DFT results

| formula | symmetry | method | result |
|---|---|---|---|
| orthorhombic TlAu3Rb2 | No. 51 | r²SCAN | bare conduction-electron plasma energy Ep 1.83 eV; lowest principal unscreened plasma frequency 1.47 eV; localised surface plasmon Q factor (−ε1/ε2) for 633 nm light 0.14; absorptance averaged over the solar spectrum in the opaque limit 48 %; daylight transmission at 10 nm thickness 28 %; spectral width of the hyperbolic regime 0.00 eV |
| tetragonal Sn3AgPt4Ba2 | No. 115 | r²SCAN | bare conduction-electron plasma energy Ep 4.27 eV; lowest principal unscreened plasma frequency 3.07 eV; lowest plasmon frequency 11.43 eV; localised surface plasmon Q factor (−ε1/ε2) for 633 nm light 0.30; absorptance averaged over the solar spectrum in the opaque limit 41 %; daylight transmission at 10 nm thickness 37 % |
| rhombohedral Au2MgCa | No. 166 | r²SCAN | bare conduction-electron plasma energy Ep 6.30 eV; lowest principal unscreened plasma frequency 4.82 eV; lowest plasmon frequency 8.43 eV; localised surface plasmon Q factor (−ε1/ε2) for 633 nm light 0.73; absorptance averaged over the solar spectrum in the opaque limit 28 %; daylight transmission at 10 nm thickness 35 % |
| tetragonal In5IrTh | No. 123 | r²SCAN | bare conduction-electron plasma energy Ep 4.97 eV; lowest principal unscreened plasma frequency 3.65 eV; lowest plasmon frequency 12.54 eV; absorptance averaged over the solar spectrum in the opaque limit 41 %; daylight transmission at 10 nm thickness 21 %; spectral width of the hyperbolic regime 0.00 eV |
| hexagonal Al2Zn3Sr | No. 191 | r²SCAN | bare conduction-electron plasma energy Ep 5.34 eV; lowest principal unscreened plasma frequency 5.22 eV; lowest plasmon frequency 12.58 eV; localised surface plasmon Q factor (−ε1/ε2) for 633 nm light 0.51; absorptance averaged over the solar spectrum in the opaque limit 31 %; daylight transmission at 10 nm thickness 16 % |
| tetragonal Pt3MgSr2Sb4 | No. 115 | r²SCAN | bare conduction-electron plasma energy Ep 3.75 eV; lowest principal unscreened plasma frequency 2.66 eV; lowest plasmon frequency 13.75 eV; absorptance averaged over the solar spectrum in the opaque limit 49 %; daylight transmission at 10 nm thickness 43 %; spectral width of the hyperbolic regime 0.00 eV |
| CaLaAgAu | F-43m | r²SCAN | bare conduction-electron plasma energy Ep 4.55 eV; lowest plasmon frequency 11.11 eV; localised surface plasmon Q factor (−ε1/ε2) for 633 nm light 0.38; absorptance averaged over the solar spectrum in the opaque limit 41 %; daylight transmission at 10 nm thickness 49 %; mean imaginary part of the interband dielectric function from 800 to 2500 nm 26 |
| tetragonal Mg2CaGe | No. 129 | r²SCAN | bare conduction-electron plasma energy Ep 3.23 eV; lowest principal unscreened plasma frequency 0.91 eV; lowest plasmon frequency 12.29 eV; absorptance averaged over the solar spectrum in the opaque limit 47 %; daylight transmission at 10 nm thickness 16 %; spectral width of the hyperbolic regime 0.13 eV |
| Sc3Hf2TaN6 | C2/m | r²SCAN | bare conduction-electron plasma energy Ep 5.85 eV; lowest principal unscreened plasma frequency 5.31 eV; lowest plasmon frequency 2.71 eV; photon-energy span of the clear window above the plasmon 0.00 eV; localised surface plasmon Q factor (−ε1/ε2) for 633 nm light 3.6; absorptance averaged over the solar spectrum in the opaque limit 26 % |
| tetragonal RuTa3 | No. 123 | r²SCAN | bare conduction-electron plasma energy Ep 5.43 eV; lowest principal unscreened plasma frequency 4.36 eV; lowest plasmon frequency 22.61 eV; localised surface plasmon Q factor (−ε1/ε2) for 633 nm light 0.06; absorptance averaged over the solar spectrum in the opaque limit 38 %; daylight transmission at 10 nm thickness 20 % |
| orthorhombic In4PtMg | No. 63 | r²SCAN | bare conduction-electron plasma energy Ep 4.90 eV; lowest principal unscreened plasma frequency 4.04 eV; lowest plasmon frequency 12.26 eV; localised surface plasmon Q factor (−ε1/ε2) for 633 nm light 0.51; absorptance averaged over the solar spectrum in the opaque limit 27 %; daylight transmission at 10 nm thickness 14 % |
| orthorhombic Ga7Pd2Y3 | No. 65 | r²SCAN | bare conduction-electron plasma energy Ep 4.45 eV; lowest principal unscreened plasma frequency 2.73 eV; lowest plasmon frequency 14.05 eV; localised surface plasmon Q factor (−ε1/ε2) for 633 nm light 0.42; absorptance averaged over the solar spectrum in the opaque limit 36 %; daylight transmission at 10 nm thickness 25 % |